* CGeHfZr [No. 187]: LDA (VWN) electronic density of states near the Fermi level (within about 0.2 eV) 0.362 states/eV per atom
* Br4CsInTl2 [No. 10]: PBEsol modulus of rigidity (Hill average) 6.57 GPa, E_Hill 17.63 GPa, ν_H 0.342, longitudinal wave velocity of the polycrystalline aggregate 2.255 km s⁻¹, shear sound speed (polycrystalline) 1.105 km s⁻¹
* CdCu [No. 62], constrained to the PdCd lattice: HSE06 calculated bandgap 0.00 eV
* SrMnSn [P4/nmm]: r2SCAN highest spin magnetic moment among all atomic sites 4.321 μB
* TiAg2 [P6/mmm]: PBEsol (remark: without LO-TO splitting) highest-frequency Γ mode without LO–TO splitting 199 cm-1
* B20 nickel monosilicide [No. 198], uniaxial strain ε = +2.4% along [111]: HSE06 electronic density of states near the Fermi level (within about 0.2 eV) 0.245 states/eV per atom, strain energy 4.180 meV per atom, longitudinal stress in uniaxial tension (+) or compression (−) 4.566 GPa
* Br6KSr2Tl [No. 146]: r2SCAN+rVV10 enthalpy of formation -2.19 eV per atom
* La3RhZn2 [No. 123]: LDA electronic density of states near the Fermi level (within about 0.4 eV) 0.919 states/eV per atom
* CuPdRhSc [No. 47]: r2SCAN+D3(BJ)-ATM enthalpy of formation -0.68 eV per atom
* Al3PdSr [No. 107]: LDA lowest zone-centre optic mode frequency (negative when imaginary) 103.3 cm-1
* CdLi2Se2SnTe2 [No. 42]: HISS (remark: doubtful) average electron effective mass 0.27 m₀
* CoPtSe4 [No. 10], uniaxial strain ε = +1.5% along [010]: r2SCAN+rVV10 lattice parameter along the a axis 4.992 angstrom, b 3.676 angstrom, unit-cell edge length c 6.267 angstrom, mass density 8.229 g/cm^3, mean distance to the closest neighbouring atom 2.400 angstrom, shortest Co–neighbor distance in the first coordination shell 2.370 angstrom
* C2CuNa [No. 123]: PBEsol bulk modulus 46 GPa
* Cs2F5OP [No. 107]: SevenNet-l3i5 (machine-learned potential) elastic stiffness coefficient c44 5.76 GPa, ν_H 0.335, longitudinal wave velocity of the polycrystalline aggregate 2.556 km s⁻¹, shear sound speed (polycrystalline) 1.273 km s⁻¹, elastic-constant Debye temperature T_D 155.3 K
* F6SbSc [No. 148]: EV93 orientationally averaged electronic relative permittivity ε_r,∞ 2.646, long-wavelength index of refraction (isotropic average) 1.627, extraordinary minus ordinary refractive index 0.022
* BaSSe3Sr5Te2 [No. 8], uniaxial strain ε = -1.6% along [100]: r2SCAN mean atomic volume 33.1 Å3/atom
* BaAuSn [Imm2]: PET-OMat-S (machine-learned potential) (remark: without LO-TO splitting) highest-frequency Γ mode without LO–TO splitting 128 cm-1
* MgRbSb [No. 129]: PET-OMat-S+D3(BJ) (machine-learned potential) modulus of rigidity (Hill average) 13.54 GPa, E_Hill 34.08 GPa, elastic stiffness coefficient c11 51.89 GPa, elastic stiffness coefficient c12 8.77 GPa, elastic stiffness coefficient c13 14.09 GPa, elastic stiffness coefficient c33 35.55 GPa
* CoRuSi3V [No. 160], (0001)-plane biaxial strain: +2%, cell clamped out of plane: PBEsol (remark: without LO-TO splitting) highest-frequency Γ mode without LO–TO splitting 333 cm-1
* NSeTiZr [No. 160]: PBEsol elastic-constant Debye temperature T_D 539.6 K
* T′-phase lanthanum cuprate, (110)-plane biaxial strain: +2%: HISS lowest zone-centre optic mode frequency (negative when imaginary) 113.3 cm-1
* Ga7P2Sb5 [R3m]: r2SCAN (remark: without LO-TO splitting) highest-frequency Γ mode without LO–TO splitting 350 cm-1
* AsNbNi [No. 189], constrained to the MoNiAs lattice: r2SCAN ρ_ab (phonon-limited, 300 K) 62.64 μΩ·cm, phonon contribution to the c-axis resistivity at 300 K 47.02 μΩ·cm, λ_e-ph 0.469, electronic mean free path at T = 300 K 3.962 nm
* NiPdSc2 [No. 123]: rMS-RPBEl mean Fermi speed 6.018 10⁵ m/s